DFT results

Crystal & Case & Theory & Remark & Core-level Cl 2p3/2 binding-energy shift (relative to Cl bonded to Hf in gaseous HfCl4) [eV] \\
\hline
dried amorphous SiO2, with strained, exposed Si and 1.4 free OH per nm² & Cl atom (in Cl3Hf; bonded to Hf; one of 3 alike) of reacted HfCl4 (split into Cl3Hf (on O) and Cl (on Si)), coverage 0.69 per nm² & HSE06 ΔSCF on r²SCAN+rVV10 geometries & not checked against measurements; one small patch, and a learned potential made the glass; the surface is metastable, as it has a lower form; other products may be lower & -0.73 \\